Calculated properties

formula; space group; functional; result
trigonal F₆HfKNa; P3̄1c, #163; r2SCAN; valence-band hole effective mass within the ab plane 48 m_0
orthorhombic PoS₂Sc₂; Immm, #71; r2SCAN+rVV10; "hole eff. mass (a direction) 0.12 m_0; mh* (∥ c) 0.54 m_0; effective mass of holes in the b direction 0.84 m_0"
CoO2; Pnma; r2SCAN+U; "hole eff. mass (a direction) 1.3 m_0; effective mass of holes in the b direction 2.2 m_0; mh* (∥ c) 4.5 m_0"
triclinic C₇H₈O₉PbS; P1̄, #2; r2SCAN+rVV10; "valence-band hole effective mass at an angle of 7° to a 2.8 m_0; effective mass of holes at an angle of 22° to [111̄] 23 m_0"
orthorhombic Ba₃Hf₂Se₇; Cmmm, #65; r2SCAN+rVV10; "hole eff. mass (a direction) 0.75 m_0; effective mass of holes in the b direction 1.2 m_0; mh* (∥ c) 40 m_0"
monoclinic silver permanganate; P2₁/c, #14; r2SCAN; "valence-band hole effective mass at an angle of 4° to a 0.89 m_0; effective mass of holes in the b direction 2.7 m_0; valence-band hole effective mass at an angle of 4° to the reciprocal axis c* 8.0 m_0"
monoclinic AlCoO₆Y₂; P2₁/c, #14; r2SCAN+U; "mh* (5° from a*) 3.2 m_0; effective mass of holes in the b direction 3.6 m_0; mh* (5° from c) 4.5 m_0"
monoclinic GeRbScTe₃; P2₁/m, #11; r2SCAN+rVV10; "effective mass of holes in the b direction 0.80 m_0; [101] hole mass 0.89 m_0; effective mass of holes at an angle of 14° to [101̄] 49 m_0"
rhombohedral Bi₆IrO₁₂; R3̄, #148; r2SCAN; "valence-band hole effective mass within the ab plane 2.4 m_0; mh* (∥ c) 2.7 m_0"
V2O3(SeO3)2; P21/c; r2SCAN; "valence-band hole effective mass at an angle of 10° to the reciprocal axis c* 1.7 m_0; effective mass of holes in the b direction 4.8 m_0; valence-band hole effective mass at an angle of 10° to a 12 m_0"
orthorhombic Ba₄OSe₃; Pmm2, #25; r2SCAN+rVV10; "hole eff. mass (a direction) 0.56 m_0; effective mass of holes in the b direction 2.4 m_0; mh* (∥ c) 2.4 m_0"
trigonal lead perrhenate; P31m, #157; r2SCAN; "valence-band hole effective mass within the ab plane 9.9 m_0; mh* (∥ c) 1.7 m_0"
dolomite-type C₂CdMgO₆; R3̄, #148; r2SCAN; valence-band hole effective mass within the ab plane 2.5 m_0
CsLuMgSe3; Cmcm; r2SCAN+rVV10; "hole eff. mass (a direction) 0.43 m_0; mh* (∥ c) 1.8 m_0; effective mass of holes in the b direction 4.2 m_0"
monoclinic Cu₂Li₂PuS₄; C2/m, #12; r2SCAN; "effective mass of holes in the b direction 0.59 m_0; effective mass of holes at an angle of 10° to [101̄] 2.6 m_0; mh* (28° from a*) 8.7 m_0"
monoclinic BiMgO₅P; P2₁/c, #14; r2SCAN; "effective mass of holes in the b direction 2.1 m_0; valence-band hole effective mass at an angle of 19° to a 3.9 m_0; valence-band hole effective mass at an angle of 19° to the reciprocal axis c* 7.0 m_0"
monoclinic Mn₂O₈Ti₃; C2/m, #12; r2SCAN+U; "effective mass of holes in the b direction 2.5 m_0; hole eff. mass (a direction) 4.6 m_0"
monoclinic C₁₁H₁₃NO; P2₁, #4; r2SCAN+rVV10; "mh* (6° from c) 3.1 m_0; effective mass of holes in the b direction 6.6 m_0; mh* (6° from a*) 7.1 m_0"
rhombohedral Ba₂F₁₂SrZn₃; R3̄m, #166; r2SCAN; valence-band hole effective mass within the ab plane 1.5 m_0
monoclinic La₂O₆PtZn; C2/m, #12; r2SCAN; "effective mass of holes in the b direction 1.4 m_0; valence-band hole effective mass at an angle of 12° to a 2.3 m_0; valence-band hole effective mass at an angle of 12° to the reciprocal axis c* 2.5 m_0"
monoclinic I₄SrYb; P2/m, #10; r2SCAN+rVV10; effective mass of holes in the b direction 40 m_0
monoclinic CeO₉Pu₂Rb₃; Cm, #8; r2SCAN; "effective mass of holes in the b direction 2.2 m_0; effective mass of holes at an angle of 26° to [101] 18 m_0"
tetragonal BaCoCm₂S₅; I4/mcm, #140; r2SCAN; "valence-band hole effective mass within the ab plane 0.76 m_0; mh* (∥ c) 1.3 m_0"
rhombohedral CaO₁₂P₃SbTi; R3c, #161; r2SCAN; "valence-band hole effective mass within the ab plane 14 m_0; mh* (∥ c) 11 m_0"
monoclinic AsCa₂O₇P; Cm, #8; r2SCAN; "effective mass of holes in the b direction 3.6 m_0; valence-band hole effective mass at an angle of 3° to the reciprocal axis c* 3.6 m_0; valence-band hole effective mass at an angle of 3° to a 16 m_0"
triclinic C₁₂H₁₂N₄O₄Zn; P1̄, #2; r2SCAN+rVV10; valence-band hole effective mass at an angle of 2° to a 7.7 m_0
KVP2S7; C2; r2SCAN; "effective mass of holes at an angle of 8° to [101] 5.3 m_0; effective mass of holes at an angle of 9° to [101̄] 11 m_0; effective mass of holes in the b direction 14 m_0"
orthorhombic AgF₈Na₂Ru; Cmmm, #65; r2SCAN; mh* (∥ c) 0.38 m_0
triclinic C₄H₁₀NO₅P; P1̄, #2; r2SCAN+rVV10; "effective mass of holes at an angle of 11° to [110] 19 m_0; effective mass of holes at an angle of 10° to [11̄0] 27 m_0; mh* (7° from c) 37 m_0"
monoclinic Cs₂F₁₂KMn₃; C2/c, #15; r2SCAN+U; "effective mass of holes in the b direction 2.3 m_0; hole eff. mass (a direction) 2.5 m_0"
Ba2GeO4; P21/c; r2SCAN; "valence-band hole effective mass at an angle of 5° to a 8.7 m_0; effective mass of holes in the b direction 24 m_0; valence-band hole effective mass at an angle of 5° to the reciprocal axis c* 24 m_0"
C7H3ClN4; P21/c; r2SCAN+rVV10; "effective mass of holes at an angle of 18° to [101] 1.5 m_0; effective mass of holes in the b direction 3.7 m_0; valence-band hole effective mass at an angle of 22° to a 13 m_0"